Calculations on thermal ALD of tungsten on W(110) with WOF4 as the precursor and 1,3-cyclohexadiene as the co-reactant (doses: 10 Pa for 2 s then 100 Pa for 10 s, with 5 s purges, chd: 1,3-cyclohexadiene) with a mean-field microkinetic model on r2SCAN+rVV10//rev-vdW-DF2 (worse than guessing on published processes) (remark: this model missed its lab check; saturation is unsure, as dense layers rebuild the surface; no growth of W; that may be false, as this functional puts deposition too far uphill) yield a net W growth per cycle (100 °C) of 0.00 atoms/nm² and a net W growth per cycle (400 °C) of 0.00 atoms/nm².